- third intermediate in the aqueous cleavage of the Si-N bond of SiH(NH2)2-NHSiH3 (a cluster model of hydrogen-rich nitride or polysilazane) by water, 3 further explicit waters, in pure water, associative path; at this point: adduct: ωB97M-V/SMD//B3LYP-D4 WBI of the Si–N bond to the leaving group 0.36, intrinsic atomic orbital (IAO) charge on the Si center 1.50 e, partial charge on the leaving nitrogen from intrinsic atomic orbital analysis -0.94 e, Wiberg bond order of the new Si–O bond 0.90